Computed values

Compound  Space group  Case  Method  Remark  Isotropic component of the ⁹¹Zr hyperfine tensor [MHz]
monoclinic zirconium oxide  P2$_{1}$/c, #14  tellurium on the oxygen site (TeO), charge -1, spin 1/2, on the O site with 3 Zr at a mean 2.09 Å, about C1 symmetry, nucleus: Zr with 6 O at 2.11 to 2.26 Å and 1 Te at 2.60 Å, with the most spin  r2SCAN on HSE06 geometries  hardly checked against measurements for such a metal; much of the isotropic part may be the PAW potential's error; the isotropic part is numerically unsure by about 3 MHz; the orbital term is left out, and may be large; the isotropic part lacks core polarization; in a test radical the isotropic part was over 25% off the all-electron value  45.0